DFT results

Compound & Symmetry & System & Theory & Remark & Result \\
\hline
RbPt$_2$S$_3$ & R$\bar{3}$m, rhombohedral & Co incorporated on the Pt sublattice (Co$_{Pt}$) (6-fold site), 1-in-8 replacement & MS1 & - & net μ$_{spin}$ per cell 0.999 μ_B; largest atomic spin magnetic moment 0.778 μ_B \\
Hf$_2$TiS$_2$Se$_4$ & P$\bar{3}$m1, trigonal & vanadium incorporated on the Hf sublattice, 1-in-8 replacement & r2SCAN+D3(BJ) & - & substitutional energy 2.4 eV \\
Rh$_4$CoAl$_5$ & P4/mmm, tetragonal & - & DFT-HSE06 & - & calculated E$_{gap}$ 0.0 eV \\
BaMgAu2Zn & - & (100) film, about 9 Å thick, with Ag for the outermost Au & DFT-PBEsol & - & density of states within about 0.2 eV of the Fermi energy 0.537 states/eV per atom \\
MgMnP & P4/nmm & (100) surface, 5.6 Å film & DFT-PBEsol & - & surface energy per unit area 1.5 J/m² \\
NiAl & I41/amd & Ga substituting for Al, 1 in 18 & DFT-r2SCAN & - & density of states within about 0.4 eV of the Fermi energy 0.264 states/eV per atom \\
HfSn$_2$PtSe$_8$ & Cm, monoclinic & 2D sheet, 2 ML & rVV10 & - & cleavage energy 0.4 J/m² \\
TaMoS$_2$Te$_2$ & Pm, monoclinic & 2D sheet, number of layers: 1 & OFR2 & - & density of states within about 0.2 eV of the Fermi energy 0.644 states/eV per atom \\
(110)-oriented CrMnRuSb surface & F$\bar{4}$3m, cubic & thickness t = 6.5 Å & DFT-r2SCAN & doubtful: it includes the strain energy of another functional's geometry & surface energy per unit area 0.9 J/m² \\
fergusonite YNbO4 & C2/c & Cd substituting for Y, 1 in 4 & PET-OMat-S (machine-learned potential) & - & substitutional energy 8.5 eV \\
Li3Ba2NbN4 & C2/c & - & optB88-vdW & - & calculated E$_{gap}$ 2.4 eV \\
(100)-oriented CaSc$_2$Pd$_2$ surface & P4/mbm, tetragonal & thickness t = 11.7 Å & DFT-r2SCAN & - & vacuum work function 3.6 eV \\